Simulation summary

formula, space group, method, result
SnClI, No. 12, DFT-LDA, volume 32 Å³ per atom
InGaB2P4, No. 38, DFT (PBEsol), lowest optical phonon at the zone centre (negative if imaginary) 56.41 cm⁻¹